Simulation summary

Li3PaV2S6 (C2/m, no. 12)
functional: DFT (r2SCAN)
density-of-states mass of conduction electrons: 34 mₑ
conduction-band effective DOS at 300 K: 5e+21 cm^-3
separation between the lowest conduction band and the next one of the same spin: 0.08 eV
effective mass of a hole (m*_h): 12 mₑ
valence-band density-of-states effective mass: 19 mₑ
300 K effective density of valence-band states N_V: 2e+21 cm^-3

C19H16ClNO3 (P21, no. 4)
functional: r2SCAN+rVV10
density-of-states mass of conduction electrons: 14 mₑ
conduction-band effective DOS at 300 K: 1.4e+21 cm^-3
energy separation to the next conduction band: 0.00 eV
effective mass of a hole (m*_h): 27 mₑ
valence-band density-of-states effective mass: 15 mₑ
300 K effective density of valence-band states N_V: 1.5e+21 cm^-3

Cs2AgPmCl6 (Fm-3m, no. 225)
functional: r2SCAN+rVV10
density-of-states mass of conduction electrons: 7.7 mₑ
conduction-band effective DOS at 300 K: 5.3e+20 cm^-3
energy separation to the next conduction band: 0.00 eV
effective mass of a hole (m*_h): 1.0 mₑ
valence-band density-of-states effective mass: 8.5 mₑ
300 K effective density of valence-band states N_V: 6.2e+20 cm^-3

SrSe3 (Aea2, no. 41)
functional: r2SCAN+rVV10
density-of-states mass of conduction electrons: 0.47 mₑ
conduction-band effective DOS at 300 K: 8e+18 cm^-3
energy separation to the next conduction band: 0.13 eV
effective mass of a hole (m*_h): 0.61 mₑ
valence-band density-of-states effective mass: 0.62 mₑ
300 K effective density of valence-band states N_V: 1.2e+19 cm^-3

CsNaZnCl4 (P21/m, no. 11)
functional: r2SCAN+rVV10
density-of-states mass of conduction electrons: 0.43 mₑ
conduction-band effective DOS at 300 K: 7.1e+18 cm^-3
energy separation to the next conduction band: 1.25 eV
effective mass of a hole (m*_h): 2.2 mₑ
valence-band density-of-states effective mass: 4.3 mₑ
300 K effective density of valence-band states N_V: 2.3e+20 cm^-3

C10H10O4S2 (P-1, no. 2)
functional: r2SCAN+rVV10
density-of-states mass of conduction electrons: 2.5 mₑ
conduction-band effective DOS at 300 K: 1e+20 cm^-3
energy separation to the next conduction band: 0.29 eV
effective mass of a hole (m*_h): 1.7 mₑ
valence-band density-of-states effective mass: 2.3 mₑ
300 K effective density of valence-band states N_V: 9e+19 cm^-3

K2MnSe2S (P-1, no. 2)
functional: r2SCAN+rVV10
density-of-states mass of conduction electrons: 8.4 mₑ
conduction-band effective DOS at 300 K: 6.1e+20 cm^-3
separation between the lowest conduction band and the next one of the same spin: 0.01 eV
effective mass of a hole (m*_h): 7.7 mₑ
valence-band density-of-states effective mass: 8.7 mₑ
300 K effective density of valence-band states N_V: 6.4e+20 cm^-3

Rb2NaAgSe2 (Ibam, no. 72)
functional: r2SCAN+rVV10
density-of-states mass of conduction electrons: 0.23 mₑ
conduction-band effective DOS at 300 K: 2.8e+18 cm^-3
energy separation to the next conduction band: 1.33 eV
effective mass of a hole (m*_h): 1.5 mₑ
valence-band density-of-states effective mass: 2.3 mₑ
300 K effective density of valence-band states N_V: 8.6e+19 cm^-3

Rb3NbPo4 (I-43m, no. 217)
functional: r2SCAN+rVV10
density-of-states mass of conduction electrons: 1.4 mₑ
conduction-band effective DOS at 300 K: 4.4e+19 cm^-3
energy separation to the next conduction band: 0.00 eV
effective mass of a hole (m*_h): 0.82 mₑ
valence-band density-of-states effective mass: 1.7 mₑ
300 K effective density of valence-band states N_V: 5.5e+19 cm^-3

C14H13N3O (P21, no. 4)
functional: r2SCAN+rVV10
density-of-states mass of conduction electrons: 5.5 mₑ
conduction-band effective DOS at 300 K: 3.2e+20 cm^-3
energy separation to the next conduction band: 0.00 eV
effective mass of a hole (m*_h): 4.9 mₑ
valence-band density-of-states effective mass: 4.5 mₑ
300 K effective density of valence-band states N_V: 2.4e+20 cm^-3

CsKCoCl4 (P21/m, no. 11)
functional: r2SCAN+U+rVV10
density-of-states mass of conduction electrons: 17 mₑ
conduction-band effective DOS at 300 K: 1.8e+21 cm^-3
separation between the lowest conduction band and the next one of the same spin: 0.02 eV
effective mass of a hole (m*_h): 12 mₑ
valence-band density-of-states effective mass: 11 mₑ
300 K effective density of valence-band states N_V: 9.2e+20 cm^-3

Cs2SeBr6 (Fm-3m)
functional: r2SCAN+rVV10
density-of-states mass of conduction electrons: 1.0 mₑ
conduction-band effective DOS at 300 K: 2.6e+19 cm^-3
energy separation to the next conduction band: 1.09 eV
effective mass of a hole (m*_h): 1.7 mₑ
valence-band density-of-states effective mass: 6.7 mₑ
300 K effective density of valence-band states N_V: 4.4e+20 cm^-3

KNa2Ag3P2 (R-3m)
functional: DFT (r2SCAN)
density-of-states mass of conduction electrons: 1.3 mₑ
conduction-band effective DOS at 300 K: 3.8e+19 cm^-3
energy separation to the next conduction band: 0.86 eV
effective mass of a hole (m*_h): 0.52 mₑ
valence-band density-of-states effective mass: 0.86 mₑ
300 K effective density of valence-band states N_V: 2e+19 cm^-3

LiSn2IBr4 (C2/m, no. 12)
functional: r2SCAN+rVV10
density-of-states mass of conduction electrons: 1.6 mₑ
conduction-band effective DOS at 300 K: 5.1e+19 cm^-3
energy separation to the next conduction band: 0.07 eV
effective mass of a hole (m*_h): 1.4 mₑ
valence-band density-of-states effective mass: 2.3 mₑ
300 K effective density of valence-band states N_V: 8.9e+19 cm^-3

SrSF (Cmce, no. 64)
functional: DFT (r2SCAN)
density-of-states mass of conduction electrons: 9.3 mₑ
conduction-band effective DOS at 300 K: 7.1e+20 cm^-3
energy separation to the next conduction band: 0.00 eV
effective mass of a hole (m*_h): 0.80 mₑ
valence-band density-of-states effective mass: 1.9 mₑ
300 K effective density of valence-band states N_V: 6.6e+19 cm^-3

beta-zinc metaphosphate
functional: DFT (r2SCAN)
density-of-states mass of conduction electrons: 0.52 mₑ
conduction-band effective DOS at 300 K: 9.3e+18 cm^-3
energy separation to the next conduction band: 0.40 eV
effective mass of a hole (m*_h): 12 mₑ
valence-band density-of-states effective mass: 11 mₑ
300 K effective density of valence-band states N_V: 8.7e+20 cm^-3

Cs2PtC2 (P-3m1)
functional: DFT (r2SCAN)
density-of-states mass of conduction electrons: 0.91 mₑ
conduction-band effective DOS at 300 K: 2.2e+19 cm^-3
energy separation to the next conduction band: 0.00 eV
effective mass of a hole (m*_h): 0.47 mₑ
valence-band density-of-states effective mass: 4.9 mₑ
300 K effective density of valence-band states N_V: 2.7e+20 cm^-3

USe2O7 (P-1, no. 2)
functional: r2SCAN+rVV10
density-of-states mass of conduction electrons: 28 mₑ
conduction-band effective DOS at 300 K: 3.7e+21 cm^-3
energy separation to the next conduction band: 0.00 eV
effective mass of a hole (m*_h): 2.4 mₑ
in-plane hole effective mass: 1.9 mₑ
valence-band density-of-states effective mass: 2.2 mₑ

BN2H7 (Pbcn)
functional: r2SCAN+rVV10
density-of-states mass of conduction electrons: 0.77 mₑ
conduction-band effective DOS at 300 K: 1.7e+19 cm^-3
energy separation to the next conduction band: 0.32 eV
effective mass of a hole (m*_h): 6.4 mₑ
valence-band density-of-states effective mass: 7.5 mₑ
300 K effective density of valence-band states N_V: 5.2e+20 cm^-3

Li2ZnW2O8 (P-1, no. 2)
functional: DFT (r2SCAN)
density-of-states mass of conduction electrons: 4.5 mₑ
conduction-band effective DOS at 300 K: 2.4e+20 cm^-3
energy separation to the next conduction band: 0.17 eV
effective mass of a hole (m*_h): 1.2 mₑ
valence-band density-of-states effective mass: 2.6 mₑ
300 K effective density of valence-band states N_V: 1.1e+20 cm^-3

Ca2Mg2PuN4 (C2/m, no. 12)
functional: DFT (r2SCAN)
density-of-states mass of conduction electrons: 0.62 mₑ
conduction-band effective DOS at 300 K: 1.2e+19 cm^-3
separation between the lowest conduction band and the next one of the same spin: 0.45 eV
effective mass of a hole (m*_h): 2.0 mₑ
valence-band density-of-states effective mass: 4.3 mₑ
300 K effective density of valence-band states N_V: 2.2e+20 cm^-3

Rb2Hg2SnTe4 (C2/m, no. 12)
functional: r2SCAN+rVV10
density-of-states mass of conduction electrons: 0.72 mₑ
conduction-band effective DOS at 300 K: 1.5e+19 cm^-3
energy separation to the next conduction band: 0.44 eV
effective mass of a hole (m*_h): 0.71 mₑ
valence-band density-of-states effective mass: 2.8 mₑ
300 K effective density of valence-band states N_V: 1.2e+20 cm^-3

TbNi(SO4)(OH)3 (Pnma)
functional: r2SCAN+U
density-of-states mass of conduction electrons: 26 mₑ
conduction-band effective DOS at 300 K: 3.3e+21 cm^-3
separation between the lowest conduction band and the next one of the same spin: 0.00 eV
effective mass of a hole (m*_h): 11 mₑ
valence-band density-of-states effective mass: 11 mₑ
300 K effective density of valence-band states N_V: 9.7e+20 cm^-3

CrTiAsO6 (P-31c, no. 163)
functional: r2SCAN+U
density-of-states mass of conduction electrons: 9.6 mₑ
conduction-band effective DOS at 300 K: 7.4e+20 cm^-3
separation between the lowest conduction band and the next one of the same spin: 0.00 eV
effective mass of a hole (m*_h): 5.7 mₑ
valence-band density-of-states effective mass: 9.4 mₑ
300 K effective density of valence-band states N_V: 7.2e+20 cm^-3

Rb2ZrCl8 (C2/m, no. 12)
functional: r2SCAN+rVV10
density-of-states mass of conduction electrons: 9.5 mₑ
conduction-band effective DOS at 300 K: 7.4e+20 cm^-3
energy separation to the next conduction band: 0.72 eV
effective mass of a hole (m*_h): 4.1 mₑ
valence-band density-of-states effective mass: 3.9 mₑ
300 K effective density of valence-band states N_V: 1.9e+20 cm^-3

NaGaS2 (I-42d)
functional: DFT (r2SCAN)
density-of-states mass of conduction electrons: 0.31 mₑ
conduction-band effective DOS at 300 K: 4.4e+18 cm^-3
energy separation to the next conduction band: 1.03 eV
effective mass of a hole (m*_h): 0.86 mₑ
valence-band density-of-states effective mass: 0.86 mₑ
300 K effective density of valence-band states N_V: 2e+19 cm^-3

monoclinic CeTaO4 (P21/c)
functional: r2SCAN+U
density-of-states mass of conduction electrons: 2.4 mₑ
conduction-band effective DOS at 300 K: 9.3e+19 cm^-3
separation between the lowest conduction band and the next one of the same spin: 0.00 eV
energy of the opposite-spin conduction band minimum above the CBM: 0.03 eV
valence-band density-of-states effective mass: 22 mₑ
300 K effective density of valence-band states N_V: 2.6e+21 cm^-3

NiV2(NH3)2O6 (Pnma, no. 62)
functional: r2SCAN+U
density-of-states mass of conduction electrons: 2.3 mₑ
conduction-band effective DOS at 300 K: 8.9e+19 cm^-3
separation between the lowest conduction band and the next one of the same spin: 0.00 eV
energy of the opposite-spin conduction band minimum above the CBM: 0.06 eV
effective mass of a hole (m*_h): 18 mₑ
valence-band density-of-states effective mass: 9.2 mₑ

h-BN-type magnesium oxide
functional: DFT (r2SCAN)
density-of-states mass of conduction electrons: 0.38 mₑ
conduction-band effective DOS at 300 K: 5.8e+18 cm^-3
effective mass of a hole (m*_h): 1.1 mₑ
valence-band density-of-states effective mass: 1.3 mₑ
300 K effective density of valence-band states N_V: 3.7e+19 cm^-3
ΔE(VB1–VB2): 0.68 eV

C14H21BrO3 (P21)
functional: r2SCAN+rVV10
density-of-states mass of conduction electrons: 2.5 mₑ
conduction-band effective DOS at 300 K: 9.9e+19 cm^-3
energy separation to the next conduction band: 0.32 eV
effective mass of a hole (m*_h): 7.3 mₑ
valence-band density-of-states effective mass: 5.4 mₑ
300 K effective density of valence-band states N_V: 3.1e+20 cm^-3

Rb2KU2O7 (Cmcm, no. 63)
functional: r2SCAN+U
density-of-states mass of conduction electrons: 32 mₑ
conduction-band effective DOS at 300 K: 4.5e+21 cm^-3
separation between the lowest conduction band and the next one of the same spin: 0.00 eV
energy of the opposite-spin conduction band minimum above the CBM: 0.04 eV
valence-band density-of-states effective mass: 29 mₑ
300 K effective density of valence-band states N_V: 4e+21 cm^-3

MgVO3 (Cmcm, no. 63)
functional: r2SCAN+U
density-of-states mass of conduction electrons: 8.1 mₑ
conduction-band effective DOS at 300 K: 5.8e+20 cm^-3
separation between the lowest conduction band and the next one of the same spin: 0.10 eV
valence-band density-of-states effective mass: 36 mₑ
300 K effective density of valence-band states N_V: 5.3e+21 cm^-3
valence-band separation E_v1 − E_v2 within the VBM spin channel: 0.00 eV